r2SCAN meta-GGA gives Sc$_2$Ni$_6$Si (P-3m1, trigonal) a modulus of the nickel nuclear quadrupole coupling e²Qq/h of 11.6 MHz, a frequency of the uppermost Ni NQR line of 5.84 MHz, a V$_{zz}$ at the Si nucleus of -2.79 ×10²¹ V/m² and an EFG asymmetry parameter η at the Si site of 0.00.

r2SCAN+rVV10 predicts that BaAs$_2$Te$_2$Se$_6$ (P-1, triclinic) has a modulus of the arsenic nuclear quadrupole coupling e²Qq/h of 95.1 MHz, a frequency of the uppermost As NQR line of 49.8 MHz, a V$_{zz}$ at the Te nucleus of -69.9 ×10²¹ V/m² and an EFG asymmetry parameter η at the Te site of 0.41.

r2SCAN meta-GGA predicts that TiCrAs (Pnma, orthorhombic) has a modulus of the chromium nuclear quadrupole coupling e²Qq/h of 7.76 MHz, a frequency of the uppermost Cr NQR line of 3.94 MHz, a V$_{zz}$ at the As nucleus of -2.24 ×10²¹ V/m², an EFG asymmetry parameter η at the As site of 0.66, a modulus of the arsenic nuclear quadrupole coupling e²Qq/h of 16.8 MHz and a frequency of the uppermost As NQR line of 9.01 MHz.

r2SCAN meta-GGA predicts that LaHfRh (P4/nmm, tetragonal) has a modulus of the hafnium nuclear quadrupole coupling e²Qq/h of 1340 MHz, a frequency of the uppermost Hf NQR line of 287 MHz, a V$_{zz}$ at the Rh nucleus of 5.84 ×10²¹ V/m² and an EFG asymmetry parameter η at the Rh site of 0.00.